First-principles data

Within r2SCAN meta-GGA, K2PdTe2 (potassium palladium telluride) (Cmc21, orthorhombic) is found to have a mh* (harmonic average over directions) of 1.492 mₑ, a Voigt–Reuss–Hill shear modulus of 6.94 GPa, an E_Hill of 18.97 GPa, a Poisson's ratio (Voigt–Reuss–Hill average) of 0.367, a polycrystalline longitudinal elastic wave velocity vl of 2.766 km s⁻¹ and a vt (polycrystal) of 1.266 km s⁻¹.

Within DFT (PBEsol), Y4Cu3Zn intermetallic (P4/mmm, tetragonal) is found to have a DOS near EF (about ±0.4 eV) of 0.750 states/eV per atom.

Al4Te4BrClI2 (P1, triclinic) was studied in MACE-MPA-0+D3(BJ) (machine-learned potential), where its bulk modulus equals 13 GPa.

NaGeP (P63mc) was studied in DFT-LDA, where its mh* (harmonic average over directions) equals 0.407 mₑ.